DFT results

With MACE-MPA-0 (machine-learned potential), we obtain for Al2TaNbO8 in I-4 an isotropic shear modulus μ (Hill approximation) of 55.67 GPa, a Young's modulus E in the Hill approximation of 152.6 GPa, a Poisson's ratio (Voigt–Reuss–Hill average) of 0.370, an aggregate compressional wave velocity V_P of 6.553 km/s, a v_t (polycrystal) of 2.974 km/s and a Debye temperature from elastic constants of 463.0 K.
Calculations on TiZn in Pm-3m, cubic (on the lattice of MnZn) with DFT-PBEsol (remark: doubtful) yield an isotropic shear modulus μ (Hill approximation) of 84.58 GPa, a Young's modulus E in the Hill approximation of 228.1 GPa, a second-order elastic constant C11 of 290.7 GPa and a Poisson's ratio (Voigt–Reuss–Hill average) of 0.348.
Calculations on GaInAl2N4 in P4/mmm, tetragonal with PET-OMat-S+D3(BJ) (machine-learned potential) yield an isotropic shear modulus μ (Hill approximation) of 139.0 GPa, a Young's modulus E in the Hill approximation of 338.0 GPa, a second-order elastic constant C11 of 427.9 GPa, a second-order elastic constant C12 of 44.80 GPa, a second-order elastic constant C13 of 131.2 GPa and a second-order elastic constant C33 of 314.0 GPa.
With SevenNet-l3i5 (machine-learned potential), we obtain for ScLuF6 in P2/m, monoclinic an isotropic shear modulus μ (Hill approximation) of 41.56 GPa, a Young's modulus E in the Hill approximation of 108.9 GPa, a Poisson's ratio (Voigt–Reuss–Hill average) of 0.310, an aggregate compressional wave velocity V_P of 5.352 km/s, a v_t (polycrystal) of 2.809 km/s and a Debye temperature from elastic constants of 396.2 K.
With PBE+D3(BJ), we obtain for NaInBr4 in P3m1, trigonal an isotropic shear modulus μ (Hill approximation) of 8.07 GPa, a Young's modulus E in the Hill approximation of 21.99 GPa, a second-order elastic constant C11 of 36.97 GPa, a second-order elastic constant C12 of 18.40 GPa, a second-order elastic constant C13 of 22.36 GPa and a second-order elastic constant C33 of 40.45 GPa.
With MACE-MPA-0 (machine-learned potential), we obtain for InGaAl2O6 in R3, rhombohedral an isotropic shear modulus μ (Hill approximation) of 98.41 GPa, a Young's modulus E in the Hill approximation of 252.2 GPa, a second-order elastic constant C11 of 364.6 GPa, a second-order elastic constant C12 of 155.1 GPa, a second-order elastic constant C13 of 102.9 GPa and a second-order elastic constant C33 of 297.5 GPa.
Calculations on PdZn3 in P-6m2 (on the lattice of PdAg3) with DFT (LDA) yield an isotropic shear modulus μ (Hill approximation) of 28.03 GPa, a Young's modulus E in the Hill approximation of 70.18 GPa, a second-order elastic constant C11 of 115.7 GPa, a second-order elastic constant C12 of 45.42 GPa, a second-order elastic constant C13 of 25.51 GPa and a second-order elastic constant C33 of 48.64 GPa.
Calculations on ZrNbNi2Si4 in Pmmm with PET-OMat-S (machine-learned potential) yield an isotropic shear modulus μ (Hill approximation) of 29.66 GPa, a Young's modulus E in the Hill approximation of 83.26 GPa, a Poisson's ratio (Voigt–Reuss–Hill average) of 0.404, an aggregate compressional wave velocity V_P of 5.537 km/s, a v_t (polycrystal) of 2.227 km/s and a Debye temperature from elastic constants of 308.9 K.